First-principles data

DFT-r2SCAN run on Al at a Σ = 13 (431)[-111] symmetric tilt GB in face-centred cubic Cu, solute at the Cu site with the most free volume, 1 atom per 0.98 nm² (remark: this method missed its lab check) finished: energy of the segregated solute minus that of the solute on a substitutional site in bulk Cu = -0.17 eV
DFT-r2SCAN run on tantalum at the coincidence-lattice interface of copper (111) with the titanium-terminated (111) face of TiN, substituting at the Cu site of greatest compression, areal density one solute per 0.66 nm², 4:3 cell matching, rotation angle 30°, TiN in-plane strains of -2.4% and -2.4% (remark: not checked against measurements; an idealized interface, with no sites tried inside the TiN) finished: energy of the segregated solute minus that of the solute on a substitutional site in bulk Cu = -0.16 eV
DFT-r2SCAN run on Al at the Cu(111)/TaN(0001) coincidence interface with N-terminated WC-type TaN, area per solute 0.66 nm², supercell with 4:3 surface cells, rotation angle 30°, in-plane strains in TaN of -0.6% and -0.6% (remark: not checked against measurements; an idealized interface, with no sites tried inside the TaN) finished: energy change on moving the solute from a substitutional site in bulk Cu to the most stable segregation site = -0.68 eV